First-principles data

cubic BeTe (beryllium telluride) (F-43m, No. 216), +0.75% [110]/[001] shear strain by GFN1-xTB (tight binding) -> lowest zone-centre optic mode frequency (negative when imaginary) 627.9 cm-1
orthorhombic Pb3GeS3Se (Pmmm, No. 47) by mBEEF -> E_f -0.39 eV per atom
orthorhombic Sn2PbSiO8 (Cmmm, No. 65) by DFT (PBEsol) -> compression modulus 193 GPa
rhombohedral ScSb3Se2Te4 (R3m, No. 160) by r²SCAN+rVV10+SOC (remark: doubtful: it includes the strain energy of another functional's geometry) -> E_f -0.53 eV per atom